- (10-10) BeZn2STe2 surface (P63mc), 3.5 Å film: r2SCAN+rVV10+SOC electron affinity 3.0 eV
- langasite-type Pb3Mn3P2TeO14, neutral point defect V_O (site 1 of 3), 46-atom cell, from the pure elements: r²SCAN (remark: not the ground state) energy of formation 4.5 eV
- Bi2O2Te (I4/mmm), In substituting for Bi, 25% In: HSE06 calculated energy gap between occupied and unoccupied states 0.000 eV
- Al2S3 (C2/m): LDA calculated largest energy gap near the Fermi level 1.433 eV, calculated energy gap between occupied and unoccupied states 1.433 eV [lab value: Al2S3 (α, P61): band gap = 4.1 eV (300 K)]
- NiB (Pnma): r2SCAN+rVV10 calculated band-gap energy 0.0 eV [lab value: NiB (Cmcm): band gap = 0 eV (metallic, no gap)]
- Ca2PdAu (Cmmm): r²SCAN atomic volume 23 Å3/atom
- ordered Hg0.5Cd0.5S0.5Te0.5 (R3m), point defect N_S, 1 in 7: PET-OMAD-S (machine-learned potential) substitution energy E_sub 3.1 eV
- Fe5CoGe6 (P2/m), point defect Sn_Ge (next to 2 Co and 4 Fe), 1 in 12: BEEF-vdW (remark: doubtful: the result may owe much to the strain of another method's geometry) net spin magnetisation per cell 14.66 μB, maximum local spin moment 1.698 μB
- Pd3Te2 (R32): r²SCAN ΔE_f -0.4 eV/atom
- (010) Cu2CdSiS3Se surface (Cm), 11.6 Å film: r²SCAN ionization potential 5.7 eV
- BaCu (R-3m), neutral point defect V_Cu, 28-atom cell, Ba-rich: optPBE-vdW (remark: doubtful: it includes the strain energy of another functional's geometry) energy of formation 0.3 eV
- MnAlSi (I4mm): SevenNet-0 (machine-learned potential) c44 89.65 GPa, Poisson's ratio (Hill) 0.346, longitudinal acoustic velocity (polycrystalline average) 6.853 km/s, aggregate shear-wave velocity V_S 3.321 km/s, Debye temperature (elastic) 481.3 K
- NbMoS4 (Cm): r2SCAN+D3(BJ) density of states within about 0.2 eV of the Fermi energy 0.460 states/eV per atom
- HfAu4Ga (Cmmm), (100) surface, 9.8 Å film: SevenNet-l3i5 (machine-learned potential) surface energy per unit area 0.6 J/m^2
- FrCuO (Cmcm): r2SCAN+D4 directionally averaged hole effective mass (harmonic mean) 0.771 m0
- NiV2O6 (Amm2): r2SCAN+rVV10 ΔE_f -2.1 eV/atom
- (11-20) Sc4Ir3Ag surface (R-3m), 11.4 Å film: LDA (remark: doubtful: it includes the strain energy of another functional's geometry) surface energy per unit area 2.0 J/m^2
- VPd6CuAu (Cm): r²SCAN (remark: doubtful: it includes the strain energy of another functional's geometry) ΔE_mix vs. C2/m VPd6Au2 and C2/m VPd6Cu2 0.089 meV/atom
- LaRh6Se8 (R-3): r2SCAN-L density of states within about 0.4 eV of the Fermi energy 0.464 states/eV per atom
- La5Rh2Ge (Fmmm): HSE06 density of states within about 0.4 eV of the Fermi energy 0.735 states/eV per atom
- ordered W0.75Mo0.25N (Pmn21), neutral point defect V_Mo, 32-atom cell, from the pure elements: r²SCAN energy of formation -2.3 eV
- TaRuCo (P63/mmc): GGA-PBEsol ΔE_f -0.3 eV/atom
- Zr3NbAl12 (P4mm), Zn substituting for Al (site 2 of 8), 1 in 24: rev-vdW-DF2 density of states within about 0.4 eV of the Fermi energy 0.289 states/eV per atom
- (010) ordered Hf0.5Zr1.5N surface (Amm2), 15.2 Å film: GGA-PBEsol density of states within about 0.2 eV of the Fermi energy 0.653 states/eV per atom
- (101) RbCaCl3 surface (P4/mbm), 8.7 Å film: GGA-PBEsol electron affinity 2.3 eV
- HfPd8Al2 (Immm), (001) surface, 12.2 Å film: HISS calculated band-gap energy 0.0 eV
- ordered NbCoSi0.5Ge0.5 (P-4m2): HSE06 bulk modulus B_0 212 GPa
- (110) B2 TiRu surface (Pm-3m), 8.6 Å film: LDA (remark: doubtful: it includes the strain energy of another functional's geometry) surface energy per unit area 3.1 J/m^2
- (11-20) Au2AgZn surface (R-3m), 4.3 Å film: SevenNet-l3i5 (machine-learned potential) surface energy per unit area 0.8 J/m^2
- Co2AgCu (I4/mmm), neutral point defect V_Co, 36-atom cell: GGA-PBEsol density of states within about 0.4 eV of the Fermi energy 1.099 states/eV per atom, DOS spin polarization near E_F -72.18 %, net spin magnetisation per cell 28.95 μB, maximum local spin moment 1.748 μB
- Sn2PtS4Se2, neutral point defect V_Se (next to 1 Pt and 2 Sn) in a sheet, 27-atom cell: LDA (remark: doubtful) ionization potential 5.9 eV
- YNi2Ge, (10-10) film, about 10 Å thick (on the ordered crystal's own axes): HSE06 calculated band-gap energy 0.0 eV